Calculated properties

At the MS-PBEl level, NbMoSi2C4 (P3m1) (remark: doubtful: it includes the strain energy of another functional's geometry) shows a ΔEf of 0.17 eV per atom.
According to WC, Al7PSb6 (I-4m2) (remark: doubtful: it includes the strain energy of another functional's geometry) has a ΔEf of -0.17 eV per atom.
At the hybrid DFT (HSE06) level, Nb4CrMoB4 (P4/m) shows a ΔEf of -0.69 eV per atom.
According to PET-OMat-S (machine-learned potential), SnGeSSe (Pmmn) has a ΔEf of -0.31 eV per atom.
According to PET-OMat-S (machine-learned potential), Nb4Ga4BiSb3 (I4mm) has a ΔEf of -0.18 eV per atom.
According to vdW-DF-C09, Zn6NAsBi2 (Fm-3m) (remark: doubtful: it includes the strain energy of another functional's geometry) has a ΔEf of 0.21 eV per atom.
According to vdW-DF, Ta2Pt2S6TeSe (Cm) (remark: doubtful: it includes the strain energy of another functional's geometry) has a ΔEf of -0.60 eV per atom.
At the rVV10 level, FeCo4Mn (P6/mmm) shows a ΔEf of 0.18 eV per atom.